Relaxed structures from a DFT study of the reaction SiH4* + F* → SiH3* + HF* on Si-terminated IrSi(011) (axes b < a < c) precovered with 5.1 F per nm²

They can include metastable forms and reference structures, such as a clean host or a free molecule. Learned potentials proposed many of the starting structures, and made any amorphous part.

A slab (F8Ir48Si48), relaxed in rev-vdW-DF2 with the first 48 atoms held:
104
Lattice="13.176 0 0 -5.5698 11.9409 0 0 0 25" pbc="T T F"
Si 6.923 2.416 6
Si -0.296 2.818 6
Si 2.237 5.401 6
Si 8.194 5.803 6
Si -2.449 8.386 6
Si 3.507 8.788 6
Si 6.04 11.371 6
Si -1.179 11.774 6
Ir 0.398 0.6 6.788
Ir 4.62 2.107 6.788
Ir 8.888 3.585 6.788
Ir -0.066 5.092 6.788
Ir 4.201 6.571 6.788
Ir 8.423 8.078 6.788
Ir -0.485 9.556 6.788
Ir 3.737 11.063 6.788
Ir 6.696 0.194 7.05
Ir 10.963 1.672 7.05
Ir 2.009 3.179 7.05
Ir 6.277 4.657 7.05
Ir -2.677 6.164 7.05
Ir 1.59 7.643 7.05
Ir 5.812 9.15 7.05
Ir -3.096 10.628 7.05
Si 2.703 0.961 7.837
Si 8.66 1.364 7.837
Si 11.193 3.947 7.837
Si 3.973 4.349 7.837
Si 6.506 6.932 7.837
Si -0.713 7.334 7.837
Si 1.82 9.917 7.837
Si 7.777 10.319 7.837
Si 12.434 0.724 8.916
Si 5.215 1.126 8.916
Si 7.747 3.709 8.916
Si 0.528 4.111 8.916
Si 3.061 6.694 8.916
Si 9.018 7.096 8.916
Si -1.625 9.68 8.916
Si 4.331 10.082 8.916
Ir 10.131 0.415 9.704
Ir 1.222 1.894 9.704
Ir 5.444 3.401 9.704
Ir 9.712 4.879 9.704
Ir 0.758 6.386 9.704
Ir 5.025 7.864 9.704
Ir -3.929 9.371 9.704
Ir 0.339 10.849 9.704
Ir 7.507 1.501 9.879
Ir -1.372 2.959 9.879
Ir 2.82 4.485 9.879
Ir 7.118 5.944 9.879
Ir -1.866 7.471 9.879
Ir 2.432 8.93 9.88
Ir 6.623 10.456 9.879
Ir -2.255 11.915 9.879
Si 3.506 2.267 10.703
Si 9.504 2.643 10.703
Si -1.181 5.252 10.702
Si 4.818 5.627 10.702
Si 7.31 8.238 10.701
Si 0.131 8.614 10.702
Si 2.621 11.225 10.7
Si -4.555 11.598 10.702
Si 0.13 2.093 11.931
Si 6.087 2.495 11.932
Si 8.619 5.077 11.931
Si 1.399 5.479 11.931
Si 3.933 8.061 11.93
Si -3.286 8.466 11.932
Si -0.753 11.049 11.933
Si 5.204 11.451 11.93
Ir 6.854 0.264 12.483
Ir 10.961 1.846 12.484
Ir 2.168 3.25 12.483
Ir 6.274 4.83 12.484
Ir -2.519 6.234 12.483
Ir 1.586 7.814 12.482
Ir 5.97 9.219 12.48
Ir -3.099 10.801 12.484
Ir 4.164 1.312 12.716
Ir 8.362 2.835 12.717
Ir -0.523 4.298 12.716
Ir 3.674 5.819 12.714
Ir 7.966 7.283 12.715
Ir -1.012 8.806 12.716
Ir 3.281 10.267 12.711
Ir 7.478 11.791 12.715
Si 9.056 0.618 13.587
Si 1.862 1.005 13.588
Si 4.369 3.604 13.588
Si 10.351 3.99 13.589
Si -0.318 6.59 13.587
Si 5.665 6.974 13.588
Si 8.17 9.575 13.587
Si 0.98 9.96 13.586
F 9.219 0.587 15.184
F 1.769 1.14 15.185
F 4.529 3.578 15.185
F 10.261 4.126 15.186
F -0.158 6.563 15.184
F 5.571 7.112 15.184
F 8.33 9.549 15.184
F 0.891 10.094 15.183
